Relaxed structures from a DFT study of interstitial Co at the intrinsic stacking fault on (111) in Ge (Fd-3m)

They can include metastable forms and reference structures, such as a clean host or a free molecule. Learned potentials proposed many of the starting structures, and made any amorphous part.

A guest at one site (CoGe192, charge +1, net moment 2 μB), relaxed in r2SCAN:
193
Lattice="12.042 -6.9525 0 0 13.9049 0 0 0 26.2616" pbc="T T T"
Ge 10.024 -3.471 2.425
Ge 4.012 0 2.428
Ge 8.022 0.003 2.429
Ge 12.037 0.001 2.431
Ge 2.002 3.48 2.429
Ge 6.02 3.481 2.427
Ge 10.03 3.477 2.431
Ge 4.01 6.955 2.431
Ge 8.024 6.955 2.431
Ge 12.035 6.953 2.43
Ge 2.002 10.426 2.428
Ge 6.014 10.431 2.429
Ge 8.021 -4.632 3.244
Ge 12.032 -4.63 3.234
Ge 6.018 -1.157 3.247
Ge 10.029 -1.154 3.244
Ge 4.013 2.321 3.236
Ge 8.024 2.32 3.248
Ge 12.037 2.318 3.246
Ge 2.004 5.797 3.247
Ge 6.018 5.797 3.247
Ge 10.03 5.795 3.247
Ge 4.01 9.272 3.248
Ge 2.004 12.745 3.237
Ge 12.004 -4.614 5.689
Ge 6.021 -1.16 5.705
Ge 10.024 -1.151 5.7
Ge 4.029 2.328 5.693
Ge 8.024 2.321 5.706
Ge 12.036 2.314 5.704
Ge 2.003 5.798 5.705
Ge 6.02 5.798 5.704
Ge 10.028 5.793 5.704
Ge 4.008 9.27 5.706
Ge 8.015 9.274 5.7
Ge 2.004 12.726 5.694
Ge 1.988 1.17 6.423
Ge 4.017 -2.317 6.525
Ge 8.026 -2.317 6.526
Ge 12.032 -2.302 6.515
Ge 6.022 1.155 6.525
Ge 10.029 1.163 6.526
Ge 4.013 4.641 6.52
Ge 8.023 4.637 6.526
Ge 12.036 4.632 6.519
Ge 2.003 8.114 6.526
Ge 6.014 8.114 6.526
Ge 10.016 8.112 6.515
Ge 2.069 1.118 8.852
Ge 8.027 -2.319 8.982
Ge 12.017 -2.302 8.968
Ge 6.042 1.157 8.981
Ge 10.035 1.161 8.981
Ge 4.051 4.636 8.975
Ge 8.035 4.639 8.981
Ge 2.006 8.1 8.981
Ge 6.018 8.107 8.981
Ge 10.008 8.122 8.967
Ge 0.016 11.551 8.975
Ge 4.025 11.567 8.981
Ge 10.032 -3.476 9.811
Ge 4.042 -0.018 9.798
Ge 8.039 -0.005 9.812
Ge 12.037 0.007 9.811
Ge 6.04 3.467 9.813
Ge 10.035 3.474 9.812
Ge 2.007 3.559 9.794
Ge 11.969 6.908 9.791
Ge 4.014 6.951 9.812
Ge 8.019 6.951 9.811
Ge 2.024 10.415 9.813
Ge 6.03 10.419 9.812
Co 1.448 1.481 11.056
Ge 10.033 -3.476 12.286
Ge 4.043 -0.017 12.298
Ge 8.04 -0.005 12.286
Ge 12.037 0.008 12.286
Ge 6.04 3.467 12.284
Ge 10.035 3.476 12.285
Ge 2.008 3.563 12.304
Ge 11.968 6.909 12.301
Ge 4.015 6.953 12.285
Ge 8.019 6.952 12.286
Ge 2.024 10.416 12.284
Ge 6.031 10.42 12.286
Ge 8.029 -2.319 13.119
Ge 12.018 -2.301 13.134
Ge 6.043 1.156 13.12
Ge 10.036 1.162 13.12
Ge 4.051 4.637 13.126
Ge 8.035 4.639 13.121
Ge 2.006 8.101 13.121
Ge 6.018 8.108 13.12
Ge 10.008 8.122 13.134
Ge 0.016 11.554 13.126
Ge 4.026 11.568 13.12
Ge 2.074 1.12 13.254
Ge 8.023 -2.315 15.594
Ge 12.025 -2.306 15.606
Ge 6.021 1.163 15.595
Ge 10.029 1.162 15.594
Ge 4.019 4.639 15.6
Ge 8.025 4.639 15.595
Ge 12.04 4.628 15.6
Ge 2.002 8.111 15.595
Ge 6.015 8.114 15.594
Ge 10.017 8.119 15.605
Ge 4.01 11.584 15.595
Ge 1.992 1.166 15.7
Ge 6.019 -3.474 16.418
Ge 10.026 -3.471 16.428
Ge 4.027 -0.007 16.429
Ge 8.026 0.001 16.418
Ge 12.036 0.01 16.424
Ge 1.999 3.511 16.431
Ge 6.022 3.478 16.421
Ge 10.029 3.477 16.419
Ge 12.008 6.942 16.432
Ge 4.01 6.958 16.419
Ge 8.017 6.953 16.423
Ge 2.007 10.427 16.421
Ge 10.027 -3.473 18.881
Ge 4.012 0 18.884
Ge 8.024 0.002 18.874
Ge 12.036 0.004 18.878
Ge 2.001 3.484 18.887
Ge 6.018 3.478 18.876
Ge 10.03 3.478 18.875
Ge 4.009 6.954 18.875
Ge 8.02 6.954 18.878
Ge 12.032 6.952 18.887
Ge 2.003 10.429 18.876
Ge 6.016 10.43 18.874
Ge 12.035 -4.632 19.693
Ge 6.021 -1.159 19.693
Ge 10.03 -1.155 19.693
Ge 4.011 2.321 19.691
Ge 8.025 2.319 19.691
Ge 12.037 2.321 19.693
Ge 2.002 5.802 19.695
Ge 6.015 5.795 19.692
Ge 10.025 5.793 19.696
Ge 4.011 9.272 19.691
Ge 8.021 9.271 19.693
Ge 2.002 12.746 19.691
Ge 12.037 -4.633 22.15
Ge 6.016 -1.157 22.149
Ge 10.029 -1.156 22.15
Ge 4.009 2.32 22.149
Ge 8.024 2.319 22.148
Ge 12.037 2.32 22.149
Ge 6.015 5.795 22.149
Ge 4.009 9.271 22.148
Ge 8.022 9.272 22.15
Ge 2.001 12.748 22.149
Ge 2.002 5.797 22.151
Ge 10.028 5.795 22.151
Ge 10.03 -5.791 22.964
Ge 4.009 -2.316 22.963
Ge 8.023 -2.315 22.964
Ge 12.037 -2.315 22.964
Ge 2.003 1.161 22.964
Ge 6.017 1.161 22.963
Ge 10.031 1.161 22.965
Ge 4.009 4.638 22.964
Ge 8.022 4.636 22.964
Ge 12.037 4.637 22.965
Ge 2.003 8.115 22.964
Ge 6.016 8.113 22.965
Ge 10.029 -5.792 25.42
Ge 8.021 -2.314 25.419
Ge 12.036 -2.315 25.42
Ge 2.002 1.161 25.42
Ge 6.016 1.161 25.419
Ge 10.03 1.161 25.421
Ge 4.009 4.637 25.421
Ge 8.023 4.637 25.42
Ge 12.036 4.637 25.421
Ge 2.002 8.113 25.42
Ge 6.016 8.113 25.421
Ge 4.008 11.589 25.419
Ge 12.037 -6.95 26.234
Ge 6.015 -3.474 26.234
Ge 10.028 -3.473 26.232
Ge 4.01 0.002 26.233
Ge 8.023 0.003 26.234
Ge 12.038 0.002 26.236
Ge 2.002 3.479 26.234
Ge 6.017 3.479 26.233
Ge 10.03 3.478 26.236
Ge 4.009 6.955 26.236
Ge 8.024 6.954 26.236
Ge 2.002 10.43 26.233

A guest at one site (CoGe192, charge +1, net moment 2 μB), relaxed in r2SCAN:
193
Lattice="12.042 -6.9525 0 0 13.9049 0 0 0 26.2616" pbc="T T T"
Co 4.012 2.316 0.803
Ge 6.021 -3.477 2.441
Ge 10.034 -3.477 2.441
Ge 8.038 -0.007 2.442
Ge 1.99 3.485 2.45
Ge 6.034 3.484 2.449
Ge 10.035 3.475 2.441
Ge 12.03 6.946 2.442
Ge -0.001 6.953 2.441
Ge 4.013 6.965 2.442
Ge 8.027 6.953 2.44
Ge 2.005 10.428 2.441
Ge 4.013 -0.019 2.45
Ge 8.028 -4.635 3.265
Ge 12.033 -4.649 3.262
Ge 6.037 -1.16 3.262
Ge 10.043 -1.163 3.266
Ge 4.013 2.317 3.322
Ge 8.036 2.304 3.262
Ge 2.014 5.808 3.262
Ge 6.013 5.808 3.262
Ge 10.027 5.789 3.266
Ge 0 9.27 3.265
Ge 4.014 9.279 3.266
Ge 1.99 12.745 3.262
Ge 8.028 -4.635 5.722
Ge 12.039 -4.633 5.721
Ge 6.02 -1.163 5.721
Ge 10.034 -1.159 5.723
Ge 8.03 2.32 5.721
Ge 2.003 5.795 5.721
Ge 6.024 5.795 5.72
Ge 10.035 5.794 5.723
Ge -0.001 9.27 5.722
Ge 4.013 9.269 5.723
Ge 2.007 12.742 5.721
Ge 4.014 2.317 5.782
Ge 10.034 -5.794 6.539
Ge 8.029 -2.318 6.539
Ge 12.041 -2.317 6.54
Ge 1.993 1.151 6.546
Ge 6.035 1.151 6.546
Ge 10.036 1.159 6.538
Ge 8.029 4.636 6.54
Ge 4.014 4.652 6.546
Ge 2.007 8.113 6.539
Ge 6.022 8.113 6.538
Ge -0.001 11.587 6.539
Ge 4.014 11.586 6.54
Ge 10.034 -5.794 8.994
Ge 8.026 -2.318 8.994
Ge 12.04 -2.318 8.995
Ge 2.004 1.157 9.001
Ge 6.021 1.157 9.001
Ge 10.033 1.159 8.994
Ge 4.013 4.636 9.001
Ge 8.027 4.635 8.995
Ge 2.006 8.11 8.994
Ge 6.02 8.11 8.994
Ge -0.001 11.587 8.994
Ge 4.013 11.586 8.995
Ge 6.021 -3.477 9.814
Ge 10.034 -3.476 9.814
Ge 4.013 -0.002 9.816
Ge 8.03 -0.001 9.817
Ge 2.005 3.477 9.816
Ge 6.022 3.477 9.816
Ge 10.035 3.476 9.814
Ge -0.001 6.953 9.814
Ge 4.013 6.955 9.817
Ge 8.028 6.953 9.814
Ge 12.039 6.951 9.817
Ge 2.006 10.428 9.814
Ge 6.021 -3.476 12.289
Ge 10.035 -3.476 12.289
Ge 0 0 12.291
Ge 4.014 0 12.29
Ge 8.029 0 12.291
Ge 2.007 3.477 12.29
Ge 6.022 3.477 12.29
Ge 10.036 3.477 12.289
Ge 0 6.953 12.289
Ge 4.014 6.954 12.291
Ge 8.028 6.953 12.289
Ge 2.007 10.429 12.289
Ge 10.034 -5.794 13.113
Ge 8.027 -2.318 13.113
Ge 12.041 -2.317 13.112
Ge 2.006 1.158 13.112
Ge 6.02 1.158 13.112
Ge 10.035 1.159 13.113
Ge 4.013 4.635 13.112
Ge 8.028 4.635 13.112
Ge 2.006 8.111 13.113
Ge 6.021 8.111 13.113
Ge -0.001 11.587 13.113
Ge 4.013 11.586 13.112
Ge 10.035 -5.793 15.587
Ge 4.014 -2.318 15.587
Ge 8.028 -2.318 15.587
Ge 2.007 1.159 15.586
Ge 6.021 1.159 15.586
Ge 10.036 1.159 15.587
Ge 0 4.636 15.587
Ge 4.014 4.635 15.586
Ge 8.029 4.636 15.587
Ge 2.007 8.112 15.587
Ge 6.022 8.112 15.587
Ge 0 11.587 15.587
Ge 6.022 -3.475 16.407
Ge 10.036 -3.476 16.407
Ge 0.001 0.001 16.405
Ge 4.015 0 16.405
Ge 8.029 0.001 16.405
Ge 2.007 3.477 16.405
Ge 6.022 3.477 16.405
Ge 10.036 3.477 16.407
Ge 0.001 6.953 16.407
Ge 4.015 6.953 16.405
Ge 8.029 6.953 16.407
Ge 2.008 10.43 16.407
Ge 6.021 -3.476 18.862
Ge 10.034 -3.477 18.863
Ge 0 0 18.86
Ge 4.014 -0.002 18.86
Ge 8.028 0 18.859
Ge 2.005 3.477 18.86
Ge 6.022 3.477 18.86
Ge 10.035 3.476 18.862
Ge 0 6.953 18.862
Ge 4.014 6.952 18.859
Ge 8.027 6.953 18.862
Ge 2.006 10.429 18.862
Ge 8.028 -4.635 19.679
Ge 2.007 -1.158 19.677
Ge 6.022 -1.158 19.677
Ge 10.035 -1.158 19.675
Ge 0.001 2.317 19.677
Ge 4.014 2.318 19.667
Ge 8.028 2.317 19.677
Ge 2.008 5.794 19.677
Ge 6.02 5.794 19.677
Ge 10.036 5.794 19.675
Ge 0 9.27 19.679
Ge 4.014 9.269 19.675
Ge 8.028 -4.635 22.137
Ge 12.04 -4.638 22.136
Ge 6.024 -1.159 22.135
Ge 10.031 -1.157 22.133
Ge 4.014 2.317 22.124
Ge 8.03 2.315 22.136
Ge 2.008 5.796 22.135
Ge 6.019 5.796 22.136
Ge 10.038 5.796 22.133
Ge 0 9.27 22.137
Ge 4.014 9.265 22.132
Ge 2.003 12.746 22.135
Ge 4.014 -2.318 22.94
Ge 2.013 1.162 22.944
Ge 6.015 1.162 22.944
Ge -0.001 4.635 22.94
Ge 4.014 4.628 22.944
Ge 8.029 4.636 22.941
Ge 10.034 -5.794 22.956
Ge 8.029 -2.318 22.956
Ge 10.036 1.158 22.956
Ge 2.007 8.112 22.956
Ge 6.021 8.112 22.956
Ge -0.001 11.587 22.956
Ge 10.038 -5.792 25.413
Ge 8.024 -2.316 25.413
Ge 11.992 -2.29 25.396
Ge 1.993 1.15 25.405
Ge 6.035 1.15 25.405
Ge 10.032 1.161 25.413
Ge 4.013 4.651 25.405
Ge 8.076 4.663 25.396
Ge 2.007 8.107 25.413
Ge 6.021 8.107 25.413
Ge 4.013 11.53 25.395
Ge 0.003 11.589 25.413
Ge 10.023 -3.481 26.246
Ge 4.014 -0.058 26.22
Ge 12.04 0.013 26.246
Ge 1.957 3.505 26.22
Ge 6.07 3.504 26.22
Ge 10.047 3.471 26.246
Ge 8.03 6.966 26.246
Ge 1.997 10.42 26.246
Ge 6.032 10.421 26.246
Ge 8.036 -0.004 26.252
Ge 12.034 6.948 26.252
Ge 4.014 6.962 26.252

A guest at one site (CoGe192, charge +1, net moment 2 μB), relaxed in r2SCAN:
193
Lattice="12.042 -6.9525 0 0 13.9049 0 0 0 26.2616" pbc="T T T"
Co 4.014 3.476 1.207
Ge 10.049 -3.479 2.437
Ge 4.027 -0.033 2.441
Ge 8.033 -0.039 2.427
Ge 12.031 0.02 2.442
Ge 1.94 3.515 2.437
Ge 10.056 3.48 2.434
Ge 4.016 6.942 2.435
Ge 8.041 6.964 2.443
Ge 2.022 10.421 2.437
Ge 6.032 10.413 2.434
Ge 0.008 13.876 2.426
Ge 6.132 3.479 2.524
Ge 12.036 -4.678 3.268
Ge 8.043 -4.631 3.267
Ge 6.031 -1.184 3.266
Ge 10.047 -1.167 3.266
Ge 4.081 2.261 3.318
Ge 8.104 2.259 3.279
Ge 1.993 5.824 3.273
Ge 6.039 5.815 3.281
Ge 10.036 5.791 3.265
Ge 0.014 9.282 3.268
Ge 4.027 9.262 3.262
Ge 2.013 12.732 3.267
Ge 8.029 -4.627 5.724
Ge 2.01 -1.16 5.723
Ge 6.021 -1.16 5.722
Ge 10.036 -1.156 5.724
Ge 0.001 2.319 5.728
Ge 8.036 2.315 5.734
Ge 2 5.806 5.731
Ge 6.029 5.809 5.735
Ge 10.038 5.798 5.722
Ge 0 9.278 5.724
Ge 4.016 9.27 5.721
Ge 4 2.342 5.765
Ge 10.032 -5.79 6.541
Ge 4.016 -2.318 6.541
Ge 8.031 -2.312 6.544
Ge 1.999 1.154 6.549
Ge 6.022 1.16 6.536
Ge 10.044 1.159 6.548
Ge -0.001 4.638 6.542
Ge 8.034 4.638 6.54
Ge 4.015 4.665 6.547
Ge 2.007 8.123 6.544
Ge 6.024 8.124 6.548
Ge 0.001 11.593 6.544
Ge 10.035 -5.792 8.997
Ge 4.014 -2.318 8.996
Ge 8.028 -2.315 8.998
Ge 2.006 1.158 9.003
Ge 6.019 1.16 8.995
Ge 10.038 1.159 9.001
Ge -0.001 4.635 8.998
Ge 4.013 4.64 9.002
Ge 8.029 4.635 8.996
Ge 2.006 8.114 8.999
Ge 6.022 8.116 9.001
Ge 0 11.59 8.998
Ge 12.041 -6.951 9.819
Ge 6.022 -3.473 9.819
Ge 10.035 -3.475 9.817
Ge 4.015 -0.001 9.816
Ge 8.029 0.002 9.815
Ge 2.007 3.477 9.817
Ge 6.022 3.478 9.814
Ge 10.037 3.477 9.817
Ge 0.003 6.952 9.818
Ge 4.015 6.958 9.819
Ge 8.029 6.954 9.816
Ge 2.007 10.432 9.818
Ge 6.022 -3.475 12.292
Ge 10.036 -3.475 12.291
Ge 0 0.001 12.292
Ge 4.015 0 12.291
Ge 8.028 0.002 12.29
Ge 2.008 3.477 12.291
Ge 6.021 3.477 12.289
Ge 10.036 3.477 12.291
Ge 0.001 6.952 12.292
Ge 4.015 6.955 12.292
Ge 8.029 6.953 12.29
Ge 2.007 10.43 12.292
Ge 10.034 -5.793 13.113
Ge 4.014 -2.318 13.114
Ge 8.028 -2.316 13.113
Ge 2.007 1.159 13.114
Ge 6.02 1.16 13.112
Ge 10.035 1.159 13.113
Ge 0 4.634 13.114
Ge 4.014 4.636 13.113
Ge 8.028 4.635 13.112
Ge 2.006 8.112 13.114
Ge 6.021 8.112 13.113
Ge -0.001 11.588 13.115
Ge 10.035 -5.794 15.587
Ge 8.028 -2.317 15.587
Ge 2.007 1.158 15.588
Ge 6.02 1.159 15.586
Ge 10.035 1.158 15.588
Ge 0 4.634 15.588
Ge 4.014 4.635 15.588
Ge 8.028 4.634 15.586
Ge 2.006 8.111 15.587
Ge 6.021 8.111 15.587
Ge 0 11.587 15.588
Ge 4.014 11.586 15.587
Ge 6.022 -3.477 16.405
Ge 10.035 -3.476 16.406
Ge 0 0.001 16.407
Ge 4.015 -0.001 16.404
Ge 8.028 0.001 16.405
Ge 2.008 3.476 16.407
Ge 6.021 3.476 16.405
Ge 10.035 3.476 16.406
Ge 0.001 6.951 16.407
Ge 4.014 6.953 16.406
Ge 8.029 6.952 16.404
Ge 2.007 10.428 16.405
Ge 10.032 -3.478 18.861
Ge 4.012 -0.006 18.858
Ge 8.024 0 18.859
Ge 12.04 -0.002 18.862
Ge 2.005 3.474 18.863
Ge 6.02 3.475 18.861
Ge 10.034 3.475 18.861
Ge 4.012 6.953 18.861
Ge 8.028 6.951 18.858
Ge 12.04 6.951 18.862
Ge 2.005 10.425 18.859
Ge 6.02 10.426 18.86
Ge 12.04 -4.635 19.677
Ge 6.02 -1.162 19.675
Ge 10.031 -1.159 19.672
Ge 4.014 2.312 19.671
Ge 8.028 2.318 19.676
Ge 12.041 2.315 19.676
Ge 2.008 5.792 19.679
Ge 6.021 5.794 19.67
Ge 10.034 5.792 19.677
Ge 4.013 9.27 19.677
Ge 8.027 9.267 19.675
Ge 2.005 12.742 19.672
Ge 12.036 -4.638 22.136
Ge 6.021 -1.17 22.132
Ge 10.025 -1.158 22.128
Ge 4.013 2.287 22.129
Ge 8.029 2.315 22.134
Ge 12.039 2.312 22.132
Ge 2.006 5.793 22.14
Ge 6.029 5.799 22.127
Ge 10.037 5.79 22.135
Ge 4.011 9.271 22.135
Ge 8.026 9.264 22.132
Ge 2.003 12.734 22.127
Ge 12.034 -2.315 22.942
Ge 1.998 1.144 22.941
Ge 6.028 1.146 22.946
Ge 4.028 4.611 22.911
Ge 8.027 4.634 22.948
Ge 4.012 -2.317 22.956
Ge 8.027 -2.326 22.952
Ge 10.034 1.156 22.953
Ge 12.04 4.627 22.952
Ge 2.007 8.113 22.954
Ge 6.018 8.113 22.953
Ge 10.031 8.107 22.954
Ge 10.033 -5.791 25.411
Ge 4.001 -2.309 25.414
Ge 8.014 -2.329 25.409
Ge 11.965 -2.259 25.397
Ge 1.988 1.137 25.395
Ge 6.035 1.128 25.403
Ge 10.022 1.167 25.41
Ge 12.027 4.631 25.409
Ge 3.946 4.692 25.359
Ge 8.034 4.678 25.409
Ge 1.996 8.137 25.41
Ge 6.014 8.125 25.409
Ge 6.006 -3.468 26.239
Ge 10.013 -3.48 26.242
Ge 4.011 0.01 26.241
Ge 8.038 -0.02 26.234
Ge 12.036 0.039 26.249
Ge 6.087 3.437 26.239
Ge 1.895 3.473 26.152
Ge 10.021 3.479 26.239
Ge 12.028 6.941 26.233
Ge 4.001 6.986 26.235
Ge 8.019 6.982 26.25
Ge 1.995 10.445 26.242

A guest at one site (CoGe192, charge +1, net moment 2 μB), relaxed in r2SCAN:
193
Lattice="12.042 -6.9525 0 0 13.9049 0 0 0 26.2616" pbc="T T T"
Ge 10.033 -3.476 2.43
Ge 4.013 -0.016 2.423
Ge 8.029 -0.001 2.429
Ge 12.04 0.001 2.43
Ge 1.993 3.484 2.424
Ge 6.034 3.484 2.423
Ge 10.036 3.476 2.43
Ge 4.013 6.954 2.429
Ge 8.028 6.953 2.43
Ge 12.04 6.952 2.429
Ge 2.006 10.427 2.43
Ge 6.021 10.427 2.43
Ge 8.028 -4.635 3.248
Ge 12.039 -4.637 3.249
Ge 6.024 -1.16 3.248
Ge 10.035 -1.159 3.247
Ge 4.014 2.318 3.189
Ge 8.031 2.315 3.249
Ge 2.008 5.798 3.248
Ge 6.02 5.798 3.249
Ge 10.035 5.794 3.247
Ge 0 9.27 3.248
Ge 4.014 9.27 3.247
Ge 2.003 12.745 3.249
Ge 4.014 2.317 5.65
Ge 8.027 -4.635 5.705
Ge 12.033 -4.622 5.708
Ge 6.013 -1.174 5.707
Ge 10.026 -1.155 5.703
Ge 8.036 2.331 5.707
Ge 1.99 5.794 5.707
Ge 6.036 5.794 5.708
Ge 10.042 5.798 5.703
Ge -0.001 9.269 5.705
Ge 4.013 9.261 5.703
Ge 2.014 12.731 5.708
Ge 10.034 -5.793 6.528
Ge 8.028 -2.318 6.528
Ge 12.031 -2.311 6.527
Ge 1.992 1.15 6.519
Ge 6.037 1.149 6.519
Ge 10.035 1.159 6.528
Ge 8.039 4.641 6.527
Ge 4.014 4.654 6.519
Ge 2.006 8.111 6.528
Ge 6.021 8.111 6.528
Ge 0 11.587 6.528
Ge 4.014 11.575 6.527
Co 4.012 2.316 8.174
Ge 8.028 -2.331 8.982
Ge 12.03 -2.313 8.976
Ge 1.955 1.129 9.009
Ge 6.07 1.128 9.009
Ge 10.046 1.163 8.982
Ge 8.036 4.639 8.976
Ge 12.039 4.621 8.982
Ge 4.012 4.693 9.009
Ge 1.995 8.118 8.982
Ge 6.03 8.119 8.982
Ge 10.021 8.115 8.982
Ge 4.012 11.574 8.976
Ge 6.021 -3.473 9.82
Ge 10.035 -3.479 9.82
Ge 4.013 -0.02 9.827
Ge 8.076 -0.028 9.837
Ge 1.989 3.486 9.827
Ge 6.036 3.485 9.827
Ge 10.032 3.474 9.819
Ge 11.993 6.924 9.837
Ge 0.002 6.951 9.82
Ge 4.014 7.009 9.837
Ge 8.024 6.951 9.819
Ge 2.005 10.431 9.82
Ge 6.022 -3.475 12.293
Ge 10.036 -3.478 12.293
Ge 4.014 0.007 12.303
Ge 8.031 -0.002 12.309
Ge 2.013 3.473 12.303
Ge 6.015 3.473 12.302
Ge 10.034 3.474 12.293
Ge 0.002 6.953 12.293
Ge 4.014 6.956 12.309
Ge 8.026 6.953 12.293
Ge 12.039 6.951 12.309
Ge 2.006 10.43 12.293
Ge 4.013 -2.318 13.115
Ge 8.028 -2.322 13.123
Ge 2.005 1.158 13.125
Ge 6.021 1.158 13.125
Ge 10.038 1.159 13.123
Ge -0.001 4.635 13.115
Ge 4.013 4.636 13.125
Ge 8.027 4.635 13.115
Ge 12.039 4.63 13.123
Ge 2.003 8.114 13.123
Ge 6.023 8.114 13.123
Ge 10.029 8.112 13.123
Ge 10.033 -5.794 15.597
Ge 4.014 -2.316 15.592
Ge 8.028 -2.319 15.598
Ge 2.006 1.158 15.6
Ge 6.022 1.158 15.6
Ge 10.036 1.159 15.598
Ge 0.001 4.634 15.592
Ge 4.014 4.636 15.6
Ge 8.026 4.634 15.592
Ge 2.006 8.112 15.598
Ge 6.022 8.112 15.597
Ge -0.001 11.586 15.597
Ge 6.021 -3.475 16.415
Ge 10.037 -3.476 16.415
Ge 4.015 0 16.417
Ge 8.031 -0.001 16.416
Ge 2.007 3.477 16.417
Ge 6.022 3.477 16.416
Ge 10.034 3.477 16.415
Ge 0.001 6.952 16.415
Ge 4.015 6.955 16.416
Ge 8.028 6.952 16.415
Ge 12.041 6.952 16.416
Ge 2.008 10.43 16.415
Ge 6.02 -3.476 18.871
Ge 10.035 -3.476 18.871
Ge -0.001 0 18.871
Ge 4.013 -0.001 18.872
Ge 8.028 0 18.872
Ge 2.006 3.476 18.872
Ge 6.021 3.476 18.872
Ge 10.034 3.476 18.871
Ge -0.001 6.952 18.871
Ge 4.013 6.953 18.872
Ge 8.027 6.951 18.871
Ge 2.007 10.429 18.871
Ge 8.028 -4.635 19.685
Ge 2.007 -1.159 19.687
Ge 6.021 -1.159 19.687
Ge 10.035 -1.159 19.687
Ge 0 2.317 19.687
Ge 4.014 2.318 19.686
Ge 8.028 2.317 19.687
Ge 2.007 5.794 19.687
Ge 6.021 5.794 19.687
Ge 10.035 5.794 19.687
Ge 0 9.27 19.685
Ge 4.014 9.27 19.687
Ge 8.028 -4.635 22.143
Ge 2.006 -1.159 22.144
Ge 6.021 -1.159 22.144
Ge 10.034 -1.159 22.144
Ge -0.001 2.317 22.144
Ge 4.014 2.317 22.144
Ge 8.028 2.317 22.144
Ge 2.006 5.794 22.144
Ge 6.021 5.794 22.144
Ge 10.035 5.794 22.144
Ge -0.001 9.27 22.143
Ge 4.014 9.269 22.144
Ge 10.035 -5.794 22.96
Ge 4.014 -2.318 22.959
Ge 8.028 -2.318 22.96
Ge 2.007 1.159 22.959
Ge 6.021 1.159 22.959
Ge 10.035 1.159 22.96
Ge 0 4.635 22.959
Ge 4.014 4.635 22.959
Ge 8.029 4.635 22.958
Ge 2.007 8.112 22.96
Ge 6.021 8.112 22.96
Ge 0 11.587 22.96
Ge 10.034 -5.794 25.418
Ge 8.028 -2.318 25.418
Ge 12.039 -2.316 25.415
Ge 2.006 1.158 25.416
Ge 6.022 1.158 25.416
Ge 10.035 1.159 25.418
Ge 4.014 4.636 25.416
Ge 8.03 4.636 25.415
Ge 2.006 8.111 25.418
Ge 6.021 8.111 25.418
Ge -0.001 11.587 25.418
Ge 4.014 11.585 25.415
Ge 6.021 -3.476 26.234
Ge 10.035 -3.477 26.234
Ge 0 0 26.233
Ge 4.014 -0.002 26.227
Ge 8.028 0 26.233
Ge 2.006 3.477 26.227
Ge 6.023 3.477 26.227
Ge 10.035 3.476 26.234
Ge 0 6.953 26.234
Ge 4.014 6.953 26.233
Ge 8.028 6.953 26.234
Ge 2.007 10.429 26.234
